* PtSnSe [Pca21]: r2SCAN meta-GGA Se a-axis RMS displacement at 298 K 0.069 Å, √⟨u_b²⟩ of Se at 298 K 0.070 Å, Se c-axis RMS displacement at 298 K 0.070 Å